First-principles data

compound, space group, case, theory, remark, result
monoclinic zirconium(IV) oxide, "P2₁/c, #14", "tantalum substitutional on zirconium complexed with a gallium substitutional on zirconium (Ta_Zr–Ga_Zr), charge -1, spin 1/2, about C1 symmetry, nucleus: O with 3 Zr at 2.14 to 2.25 Å and 1 Ta at 2.22 Å, 2.22 Å from the atom with the most spin", HSE06, -, isotropic ¹⁷O hyperfine coupling a 3.23 MHz; axial ¹⁷O hyperfine coupling b (A∥ = a + 2b) -2.21 MHz; quadrupole coupling eQVzz/h of ¹⁷O -1.52 MHz; field-gradient asymmetry η 0.46; net spin on the atom (in its Voronoi cell) 0.033 electrons; net p spin on the atom (in its PAW sphere) -0.001 electrons
PtAl2, Fm-3m, Co on Al's site, r²SCAN, not checked against measurements, solution energy (against bulk Co and bulk Al) 1.83 eV
amorphous Ga-Zn-O with Ga:Zn = 1:1, -, "O atom (bonded to 1 Ga and 2 Zn; 2.78 Å from the defect) at interstitial H (charge -1; as H on metal; nearest metals Zn at 1.6 Å, Zn at 1.8 Å, Ga at 2.8 Å, Zn at 2.9 Å and Zn at 2.9 Å)", HSE06 on r2SCAN geometries, such values missed their lab check; a learned potential made the glass; usually not the lowest form at this charge, quadrupole coupling C_Q of ¹⁷O 5.72 MHz
diamond-cubic Ge, Fd-3m, "S on Ge's site, in its lowest form at each charge", DD-r2SCAN, -, "isotropic principal value of the elastic dipole (positive if it expands the crystal) (charge +2, Fermi level at the valence band top) 2.1 eV"